Computed values

We ran r2SCAN+rVV10 on the etch step *Ti + *OH + HF(g) → *Ti-F + H2O(g) (HF turning OH into H2O) on hydroxylated anatase-phase TiO<sub>2</sub>(001) at a terminal OH density of 4.7 nm⁻² (surface area of 1.28 nm² per cell) and found that its length of the new Ti-F bond in the product is 1.79 Å.